{"compound": "fluorinated α-phase Al2O3(0001) with 10.2 F per square nanometre", "system": "reaction Al(OH)* + 2 F* → Al vacancy + AlF2(OH)(g) at a top Al atom (originally bonded to 3 F and 3 O), in a rebuilt form of the surface, 1.37 nm² cell", "method": "HSE06-D3(BJ)//r²SCAN+rVV10", "remark": "not checked against measurements; the surface has many rebuilt forms, and lower ones may exist", "desorption energy of the etch product [eV]": 5.23}
{"compound": "adsorbed SiH2Cl2 → adsorbed SiHCl2 + adsorbed H on Ni/Si-terminated NiSi(111) bearing 1.3 iPr-amd ligands per nm²", "system": "1.54 nm² cell, iPr-amd: N,N'-diisopropylacetamidinate", "method": "r²SCAN+rVV10//rev-vdW-DF2", "remark": "the same calculation in rev-vdW-DF2 missed its lab check on clean surfaces' barriers; the saddle is mainly another motion than the bond's breaking", "activation barrier from the adsorbed reactant [eV]": 0.19, "reverse activation barrier from the separately adsorbed products [eV]": 1.49, "energy of the transition state relative to the gas-phase reactant [eV]": -0.36}
{"compound": "hydroxylated bixbyite Y2O3(111) surface with 3.1 bridging OH groups per nm²", "system": "O atom (in C2H3O2; bonded to C, and to 2 Y of the surface) of reacted acetic acid (split into C2H3O2 (on Y) and H (on O)), coverage 0.52 per nm²", "method": "r²SCAN+rVV10", "remark": "other products may be lower", "bond length O-C [Å]": 1.27, "shortest bond length O-Y (to the surface) [Å]": 2.62, "longest bond length O-Y (to the surface) [Å]": 2.64, "height above the adsorbate-free surface's top heavy atom [Å]": 0.1}
{"compound": "P-4m2 phase of GaAlAs2 with sulfur substituted for 1.56% of its arsenic atoms (3.4×10²⁰ dopants per cm³)", "system": "ordered alloy, periodic array of neutral dopants, at the undoped r2SCAN lattice, no spin-orbit coupling", "method": "LAK on r²SCAN geometries", "remark": "not checked against measurements", "shift on doping of the lowest level into which the conduction band edge splits [eV]": -0.134, "spectral weight of the lowest level into which the conduction band edge splits [%]": 36, "shift on doping of the second-lowest level into which the conduction band edge splits [eV]": -0.028, "spectral weight of the second-lowest level into which the conduction band edge splits [%]": 49, "shift on doping of the third-lowest level into which the conduction band edge splits [eV]": 0.092, "spectral weight of the third-lowest level into which the conduction band edge splits [%]": 11}
{"compound": "a-InGaZnO (In:Ga:Zn = 2:1:1)", "system": "O atom (neighbours Zn at 1.95 Å (which has 4 O), In at 2.16 Å (6 O), In at 2.18 Å (6 O), In at 2.24 Å (5 O)), defect-free, quenched sample 6, 1 eV broadening, energy scale calibrated to ZnO's measured peak", "method": "r²SCAN with a full core hole", "remark": "not checked against measurements; a learned potential made the glass", "peak cross-section of the O K-edge absorption (1st of 4 peaks) [Mb]": 0.92, "peak cross-section of the O K-edge absorption (2nd of 4 peaks) [Mb]": 0.84, "peak cross-section of the O K-edge absorption (3rd of 4 peaks) [Mb]": 0.69, "peak cross-section of the O K-edge absorption (4th of 4 peaks) [Mb]": 0.35}
{"compound": "low quartz (silicon(IV) oxide)", "system": "carbon–sodium defect pair (C_{Si}–Na_{i}), charge 0, spin 1/2, about C1 symmetry, nucleus: O with 1 C at 1.32 Å and 1 Si at 1.61 Å, 1.32 Å from the atom with the most spin", "method": "PBEsol on HSE06 geometries", "isotropic ¹⁷O hyperfine coupling a [MHz]": -84.5, "axial ¹⁷O hyperfine coupling b (A∥ = a + 2b) [MHz]": -15.2, "quadrupole coupling eQVzz/h of ¹⁷O [MHz]": -9.73, "net spin on the atom (in its Voronoi cell) [electrons]": 0.100}
{"compound": "BN (boron nitride)", "space_group": "F-43m, #216", "system": "boron-on-nitrogen antisite (B_{N}), net spin 1 μB at charge +1 and 2 μB at charge 0", "method": "HISS", "remark": "the spin is unsure; a lower electronic state was found; such values missed their lab check", "vertical emission energy if radiative (electron capture at charge +1) [eV]": 3.42, "vertical photoionization energy (electron release from charge 0) [eV]": 5.96, "vertical emission energy if radiative (hole capture at charge 0) [eV]": 0.69, "vertical photoionization energy (hole release from charge +1) [eV]": 3.23}
{"compound": "clean Si-Co-Si trilayer-terminated CoSi2(111)", "system": "Mo atom (bonded to 5 Cl, and to Si and Co of the surface) of intact adsorbed MoCl5, coverage 0.91 per nm²", "method": "r²SCAN ΔSCF on r²SCAN+rVV10 geometries", "remark": "not checked against measurements; at best metastable, as a reacted form is lower; about the mean of a spin-split line; less sure for a transition metal in a compound", "core-level Mo 3d5/2 binding-energy shift (relative to Mo bonded to 6 C in gaseous hexacarbonylmolybdenum, after adding the adsorbate-free surface's work function) [eV]": -1.16, "initial-state part of the Mo 3d5/2 shift (relative to Mo bonded to 6 C in gaseous hexacarbonylmolybdenum, after adding the adsorbate-free surface's work function) [eV]": 1.69, "final-state (screening) part of the Mo 3d5/2 shift (relative to Mo bonded to 6 C in gaseous hexacarbonylmolybdenum, after adding the adsorbate-free surface's work function) [eV]": -2.85}
{"compound": "pristine Pt(111)", "system": "surface Pt atom (bonded to 9 Pt, and to Cl of the adsorbate; level with the adsorbate-free surface's top heavy atom; one of 3 alike) beside the adsorbed product of the step TiCl4 → TiCl3* + Cl*, coverage 0.94 per nm²", "method": "r²SCAN+rVV10", "remark": "the program warned about the relaxation's electronic state; the product may have lower forms", "shortest bond length Pt-Pt [Å]": 2.68, "longest bond length Pt-Pt [Å]": 3.00, "bond length Pt-Cl (to the adsorbate) [Å]": 2.48}
{"compound": "Si (elemental silicon)", "system": "arsenic–selenium defect pair (As_{Si}–Se_{Si}), charge 0, spin 1/2, about C3v symmetry", "method": "HSE06", "remark": "probably depends on the cell's size", "net spin on all the As atoms [electrons]": 0.01, "net spin on all the Se atoms [electrons]": 0.02, "net spin on all the Si atoms [electrons]": 0.97}
{"compound": "Ge(100)-(2×1):H with one H per dimer atom", "system": "etch step (*Ge)2(*GeH)Ge• + CH3Cl(g) → (*Ge)2(*GeH)GeCl + CH3(g) (the dangling bond taking Cl from CH3Cl), 1.28 nm² cell", "method": "r²SCAN+rVV10", "remark": "its k-points omit Γ, so the gap may be too wide", "lowest unoccupied level of the slab (after the step, with any gaseous product gone, relative to vacuum) [eV]": -3.83}
{"compound": "HfO2/SiO2/(001) Si heterostructure", "system": "Si atom (bonded to 4 O at 1.61 to 1.63 Å; 3.0 Å from the defect's centre; 1.1 Å into the amorphous SiO2 from the SiO2/HfO2 interface nearest the channel's upper face) at an O vacancy (charge 0; 0.9 Å into the amorphous SiO2 from the SiO2/HfO2 interface nearest the channel's upper face) in a stack", "method": "r²SCAN ΔSCF on HSE06 geometries", "remark": "atoms' shifts narrowly missed their lab check; one small model of the interface; includes a wider rearrangement of the stack; its carriers may lie in a trap of the stack's own; atoms move off their sites; a lower structure may be missing; the frozen core made Si's shifts 12% too large in test molecules; includes this model's interface dipole; not converged with the cell's size", "core-level Si 2p binding-energy shift (relative to the mean line inside the Si without the defect) [eV]": 3.76}
{"compound": "pristine W(110)", "system": "surface W atom (bonded to H and 10 W, and to Al of the adsorbate; level with the adsorbate-free surface's top heavy atom) beside the adsorbed product of the step AlHMe2 → AlMe2* + H*, coverage 0.88 per nm²", "method": "r²SCAN+rVV10", "remark": "the product may have lower forms", "bond length W-H [Å]": 2.04, "shortest bond length W-W [Å]": 2.69, "longest bond length W-W [Å]": 3.24, "bond length W-Al (to the adsorbate) [Å]": 3.20}
{"compound": "bare InP(110)", "system": "reaction MeOH → OMe* + H* (dissociative adsorption), 1.47 nm² cell", "method": "rev-vdW-DF2//r²SCAN+rVV10", "remark": "not checked against measurements", "adsorption energy before reaction (negative if bound) [eV]": -0.87, "reaction energy (from the separated reactants to the product) [eV]": -0.37}
{"compound": "the aqueous cleavage of the Ge-O bond of Ge(OH)3-OSiH3 (a cluster model of SiGe's oxide) by water", "system": "no further explicit waters, etchant at 1 mol/L, direct path with no adduct", "method": "DLPNO-CCSD(T)/CBS//B3LYP-D4 plus ωB97M-V/SMD solvation", "remark": "this method missed its lab check", "Gibbs energy barrier at 25 °C (largest rise from the reactants or any minimum reached first) [kJ/mol]": 122.1, "log10 of the Eyring rate per bond in s⁻¹ (25 °C, in pure water)": -8.6}
{"compound": "Al3Ru2", "space_group": "I4/mmm, #139", "system": "phosphorus at an interstitial site (P_{i}), most stable site, P next to 2 Al and 4 Ru, P taken from PH3 with release of H2", "method": "PBEsol on rescaled r²SCAN geometries", "remark": "not checked against measurements", "solution energy (without zero-point energy) [eV]": 2.22, "solution energy (with zero-point energy from r2SCAN) [eV]": 2.07}